Simulation summary

La2InGa3Al4 (Amm2) was studied in MACE-MPA-0 (machine-learned potential) (remark: without LO-TO splitting), where its highest-frequency Γ mode without LO–TO splitting equals 292 cm-1.

Within DFT (PBEsol), orthorhombic AgPSnS4 (Imma, orthorhombic) (remark: without LO-TO splitting) is found to have a highest-frequency Γ mode without LO–TO splitting of 364 cm-1.

Within r2SCAN meta-GGA, tetragonal Al4NPAs2 (P-42m, tetragonal) (remark: without LO-TO splitting) is found to have a highest-frequency Γ mode without LO–TO splitting of 504 cm-1.

cubic SrCl2 was studied in HSE06+D3 (remark: without LO-TO splitting), where its highest-frequency Γ mode without LO–TO splitting equals 181 cm-1.

MgSnP2 (I-42d) (+1.2% uniaxial strain along [110]) was studied in DFT (PBEsol) (remark: without LO-TO splitting), where its highest-frequency Γ mode without LO–TO splitting equals 356 cm-1.

hexagonal WNbS2Se2 (P-6m2, hexagonal) was studied in HSE06+D3(BJ) (remark: without LO-TO splitting), where its highest-frequency Γ mode without LO–TO splitting equals 440 cm-1.

Within EAM (force field), trigonal intermetallic Mo4W5 (P-3m1, trigonal) (remark: without LO-TO splitting) is found to have a highest-frequency Γ mode without LO–TO splitting of 257 cm-1.

Within DFT (PBEsol), YPd (Cmcm) (remark: without LO-TO splitting) is found to have a highest-frequency Γ mode without LO–TO splitting of 173 cm-1.

ZrSi4C5 (I-4) was studied in r2SCAN meta-GGA (remark: without LO-TO splitting), where its highest-frequency Γ mode without LO–TO splitting equals 810 cm-1.

Tl6Si5 (R-3c) was studied in r2SCAN meta-GGA (remark: without LO-TO splitting), where its highest-frequency Γ mode without LO–TO splitting equals 421 cm-1.

Within r2SCAN+rVV10, monoclinic hafnium titanium sulfide Hf2TiS6 (C2/m, monoclinic) (remark: without LO-TO splitting) is found to have a highest-frequency Γ mode without LO–TO splitting of 347 cm-1.

Within DFT (PBEsol), tetragonal Sr4SbBiO (I4mm, tetragonal) (remark: without LO-TO splitting) is found to have a highest-frequency Γ mode without LO–TO splitting of 279 cm-1.

Within Stillinger-Weber (force field), orthorhombic ordered Hg0.5Zn0.5S (Pmn2_1, orthorhombic) (remark: without LO-TO splitting) is found to have a highest-frequency Γ mode without LO–TO splitting of 451 cm-1.

Within r2SCAN meta-GGA, Hg3S2Se (Pmn21) (remark: without LO-TO splitting) is found to have a highest-frequency Γ mode without LO–TO splitting of 267 cm-1.

Within PET-OMAD-S (machine-learned potential), monoclinic SnSi2Ge3 (Cm, monoclinic) ((001) biaxial strain, ε = +1%) (remark: without LO-TO splitting) is found to have a highest-frequency Γ mode without LO–TO splitting of 439 cm-1.

Within DFT (PBEsol), orthorhombic InGaB2Sb4 (Amm2, orthorhombic) (remark: without LO-TO splitting) is found to have a highest-frequency Γ mode without LO–TO splitting of 502 cm-1.